When ordered Ga0.5Al0.5Sb0.5As0.5 [Pmm2] is calculated with r²SCAN, the strong optical absorption onset E_onset at 10 μm⁻¹ is 1.981 eV, the 589 nm reflectivity is 37.17 %, the refractive index at 589 nm is 4.023, the extinction coefficient at 589 nm is 0.618, the refractive index at 193 nm is 1.058 and the extinction coefficient at 193 nm is 2.533.